Simulation summary

r2SCAN run on Ga2Ir5Li2Mg2Nb5Zn4 in #44, (100)-oriented surface finished: work function φ = 4.0 eV
r2SCAN+rVV10 run on As2Co3Sb in #62 finished: crystal density = 8.74 g cm⁻³, cohesive energy Ec = 4.10 eV atom⁻¹, total density of states (TDOS) at EF = 0.372 per eV per atom
r2SCAN run on HfTaB2C in R-3m finished: elastic shear modulus = 234 GPa, elastic modulus = 552 GPa
r2SCAN+rVV10 run on RbLaSi2Te2O12 in C2, (101) surface finished: E_vac − E_CBM (semilocal DFT) = 4.28 eV, ionization energy (IE) calculated with a semilocal XC functional = 7.57 eV
r2SCAN run on GeO12Sr4Ti3 in #229, (411)-oriented surface finished: surface energy σ = 1.2 J m⁻²
HSE06+D3 run on KMo2O4F5 in P21/m finished: magnetic moment per atom = 0.0 Bohr magnetons per atom
r2SCAN run on pentavanadium trisilicide in #140, (112)-oriented surface finished: work function φ = 4.0 eV
r2SCAN run on LiScC in F-43m, (111) surface (remark: may be polar) finished: surface energy σ = 1.5 J m⁻²
r2SCAN run on Ta2O3 in P4/mmm finished: bulk modulus = 221 GPa
r2SCAN+rVV10 run on BYF in #12 finished: V/N = 14 A^3/atom
r2SCAN+rVV10 run on BiThZr in #129 finished: elastic shear modulus = 34 GPa, elastic modulus = 90 GPa
r2SCAN run on Lu2MgO4 in #227, (310)-oriented surface finished: surface energy σ = 1.4 J m⁻²
r2SCAN+rVV10 run on magnesium orthogermanate in #74 finished: crystal density = 4.32 g cm⁻³, formation energy ΔEcp relative to the most competing phases = 9 meV atom⁻¹, cohesive energy Ec = 5.34 eV atom⁻¹ [experimental value: Mg2GeO4 (olivine, Pnma): density 4.029 g/cm³ (single crystal, 298 K)]
r2SCAN run on Au2BaSn2 in #129 finished: crystal density = 9.69 g cm⁻³, formation energy ΔEcp relative to the most competing phases = -37 meV atom⁻¹, cohesive energy Ec = 3.69 eV atom⁻¹, total density of states (TDOS) at EF = 0.43 per eV per atom
r2SCAN run on CoP2RbS2Zr3 in #166 finished: magnetic moment per atom = 0.0 Bohr magnetons per atom
r2SCAN+rVV10 run on HfMgPt2Sb2 in #115 finished: crystal density = 11.01 g cm⁻³, formation energy ΔEcp relative to the most competing phases = 9 meV atom⁻¹, cohesive energy Ec = 5.32 eV atom⁻¹, total density of states (TDOS) at EF = 0.00 per eV per atom